r2SCAN meta-GGA gives an In atom (bonded to 5 O and 1 H; to 6 O without the defect; 1.98 Å from the defect) at an O vacancy holding two H (charge 0; as two H on metals; the missing O was bonded to 1 In and 2 Ga; nearest metals Ga at 1.8 Å, In at 2.2 Å, Ga at 2.5 Å, Ga at 2.9 Å and Ga at 3.5 Å) in amorphous In-Ga oxide (In:Ga = 3:1) (remark: such values missed their lab check, which had only other elements; a learned potential made the glass) a ¹¹⁵In nuclear quadrupole coupling constant (C_Q) of 114 MHz and an electric-field-gradient (EFG) asymmetry η of 0.39.

LAK on r2SCAN geometries predicts that an In atom (bonded to 5 O at 2.09 to 2.19 Å) in amorphous indium zinc oxide with an atomic In:Zn ratio of 5:1 (no defects, quench #2) (remark: such values missed their lab check, which had only other elements; a learned potential made the glass) has a ¹¹⁵In nuclear quadrupole coupling constant (C_Q) of 236 MHz.

LAK on r2SCAN geometries predicts that an In atom (with a share of the trapped electrons; neighbours O at 2.14, 2.19, 2.25 and 2.64 Å; nearest metal Zn at 2.62 Å; 3.21 Å from the defect) at interstitial H (charge -1; as a hydroxyl; nearest metals In at 2.6 Å, In at 2.8 Å, In at 2.9 Å, Ga at 3.0 Å and In at 3.1 Å) in a-InGaZnO (In:Ga:Zn = 2:2:1) (remark: such values missed their lab check, which had only other elements; a learned potential made the glass; the structure isn't a minimum in HSE06; metals trap two of the electrons, and in HSE06 such forms are almost never as stable as charge +1; includes a lasting rearrangement of the glass) has a ¹¹⁵In nuclear quadrupole coupling constant (C_Q) of -363 MHz and an electric-field-gradient (EFG) asymmetry η of 0.53.

LAK on r2SCAN geometries predicts that an In atom (bonded to 6 O; 2.78 Å from the defect) at interstitial H (charge +1; as a hydroxyl; nearest metals In at 2.8 Å, In at 2.8 Å, Ga at 2.8 Å, In at 2.9 Å and Ga at 2.9 Å) in low-density non-crystalline InGaZnO4 (mass density 4.75 g/cm³) (remark: such values missed their lab check, which had only other elements; a learned potential made the glass) has a ¹¹⁵In nuclear quadrupole coupling constant (C_Q) of 216 MHz.

LAK on r2SCAN geometries gives an In atom (bonded to 6 O; 3.68 Å from the defect) at interstitial H (charge -1; as a hydroxyl; nearest metals In at 2.6 Å, In at 2.7 Å, In at 3.0 Å, In at 3.1 Å and In at 3.2 Å) in amorphous In2O3 (remark: such values missed their lab check, which had only other elements; a learned potential made the glass; it may ionize in a larger cell; metals trap two of the electrons, and in HSE06 such forms are almost never as stable as charge +1; includes a lasting rearrangement of the glass; the sign means little, as η is near 1) a ¹¹⁵In nuclear quadrupole coupling constant (C_Q) of 149 MHz.

r2SCAN meta-GGA gives an In atom (bonded to 5 O at 2.07 to 2.32 Å) in amorphous In-Zn oxide (In:Zn = 1:1) (defect-free, quenched sample 3) (remark: such values missed their lab check, which had only other elements; a learned potential made the glass) a ¹¹⁵In nuclear quadrupole coupling constant (C_Q) of 184 MHz and an electric-field-gradient (EFG) asymmetry η of 0.46.

LAK on r2SCAN geometries predicts that an In atom (with a share of the trapped electrons; neighbours O at 2.10, 2.20, 2.30 and 2.42 Å; nearest metal Zn at 2.58 Å; 3.84 Å from the defect) at interstitial H (charge -1; as a hydroxyl; nearest metals Zn at 2.4 Å, Zn at 2.5 Å, Ga at 2.5 Å, Ga at 2.8 Å and In at 3.2 Å) in amorphous In-Ga-Zn oxide (In:Ga:Zn = 1:1:4) (remark: such values missed their lab check, which had only other elements; a learned potential made the glass; it may ionize in a larger cell; metals trap two of the electrons, and in HSE06 such forms are almost never as stable as charge +1; includes a lasting rearrangement of the glass) has a ¹¹⁵In nuclear quadrupole coupling constant (C_Q) of -290 MHz and an electric-field-gradient (EFG) asymmetry η of 0.27.

r2SCAN meta-GGA gives an In atom (neighbours O at 2.09, 2.11, 2.12, 2.15 and 2.17 Å; nearest metal Zn at 3.07 Å; 3.59 Å from the defect) at interstitial H (charge +1; as a hydroxyl; nearest metals Zn at 2.3 Å, In at 2.6 Å, In at 2.6 Å, Zn at 2.6 Å and In at 3.0 Å) in a-InGaZnO (In:Ga:Zn = 4:2:3) (remark: such values missed their lab check, which had only other elements; a learned potential made the glass; the structure isn't a minimum in HSE06; includes a lasting rearrangement of the glass) a ¹¹⁵In nuclear quadrupole coupling constant (C_Q) of -196 MHz and an electric-field-gradient (EFG) asymmetry η of 0.71.

LAK on r2SCAN geometries predicts that an In atom (bonded to 6 O; 3.76 Å from the defect) at interstitial H (charge -1; as H on metal; nearest metals In at 1.8 Å, In at 1.9 Å, Zn at 2.2 Å, Zn at 2.9 Å and Zn at 3.2 Å) in a-InGaZnO (In:Ga:Zn = 1:1:2) (remark: such values missed their lab check, which had only other elements; a learned potential made the glass; usually not the lowest form at this charge; includes a lasting rearrangement of the glass) has a ¹¹⁵In nuclear quadrupole coupling constant (C_Q) of 156 MHz.

LAK on r2SCAN geometries predicts that an In atom (bonded to 5 O; to 6 O without the defect; 3.17 Å from the defect) at an O vacancy (charge +2; the missing O was bonded to 3 In; nearest metals In at 2.3 Å, In at 2.3 Å, In at 2.5 Å, In at 3.1 Å and In at 3.2 Å) in amorphous In-Ga-Zn oxide (In:Ga:Zn = 10:1:1) (remark: such values missed their lab check, which had only other elements; a learned potential made the glass) has a ¹¹⁵In nuclear quadrupole coupling constant (C_Q) of 183 MHz.

HSE06 on r2SCAN geometries predicts that an In atom (bonded to 6 O; 3.84 Å from the defect) at an O vacancy holding one H (charge +1; as H on metal; the missing O was bonded to 3 In and 1 Zn; nearest metals In at 2.0 Å, In at 2.4 Å, In at 2.5 Å, Zn at 2.9 Å and In at 3.4 Å) in a-InGaZnO (In:Ga:Zn = 5:1:3) (remark: such values missed their lab check, which had only other elements; a learned potential made the glass; the structure isn't a minimum in HSE06) has a ¹¹⁵In nuclear quadrupole coupling constant (C_Q) of -107 MHz.

LAK on r2SCAN geometries predicts that an In atom (bonded to 5 O; 3.49 Å from the defect) at an O vacancy holding one H (charge -1; as H on metal; the missing O was bonded to 1 In and 3 Zn; nearest metals Zn at 1.5 Å, Zn at 2.0 Å, Zn at 2.1 Å, In at 2.1 Å and In at 3.5 Å) in amorphous In-Zn oxide (In:Zn = 1:3) (remark: such values missed their lab check, which had only other elements; a learned potential made the glass; it may ionize in a larger cell; metals trap two of the electrons, and in HSE06 such forms are almost never as stable as charge +1) has a ¹¹⁵In nuclear quadrupole coupling constant (C_Q) of -161 MHz.

r2SCAN with semicore states gives an In atom (bonded to 6 O at 2.13 to 2.41 Å) in a-InGaZnO (In:Ga:Zn = 4:1:1) (no defects, quench #1) (remark: such values missed their lab check, which had only other elements; a learned potential made the glass; the sign means little, as η is near 1) a ¹¹⁵In nuclear quadrupole coupling constant (C_Q) of 161 MHz.

r2SCAN meta-GGA predicts that an In atom (bonded to 6 O; 2.79 Å from the defect) at an O vacancy holding one H (charge -1; as H on metal; the missing O was bonded to 3 In and 1 Zn; nearest metals In at 1.7 Å, In at 2.1 Å, In at 2.5 Å, In at 2.7 Å and Zn at 3.7 Å) in a-InGaZnO (In:Ga:Zn = 3:1:2) (remark: such values missed their lab check, which had only other elements; a learned potential made the glass; it may ionize in a larger cell; metals trap two of the electrons, and in HSE06 such forms are almost never as stable as charge +1) has a ¹¹⁵In nuclear quadrupole coupling constant (C_Q) of -175 MHz and an electric-field-gradient (EFG) asymmetry η of 0.53.

r2SCAN meta-GGA predicts that an In atom (bonded to 5 O at 2.11 to 2.19 Å) in amorphous indium zinc oxide with an atomic In:Zn ratio of 1:2 (no defects, quench #1) (remark: such values missed their lab check, which had only other elements; a learned potential made the glass) has a ¹¹⁵In nuclear quadrupole coupling constant (C_Q) of 211 MHz and an electric-field-gradient (EFG) asymmetry η of 0.49.

LAK on r2SCAN geometries predicts that an In atom (bonded to 6 O; 2.60 Å from the defect) at interstitial H (charge +1; as a hydroxyl; nearest metals Zn at 2.5 Å, Zn at 2.6 Å, In at 2.6 Å, In at 2.6 Å and In at 2.8 Å) in a-InGaZnO (In:Ga:Zn = 5:1:6) (remark: such values missed their lab check, which had only other elements; a learned potential made the glass; the sign means little, as η is near 1) has a ¹¹⁵In nuclear quadrupole coupling constant (C_Q) of 152 MHz.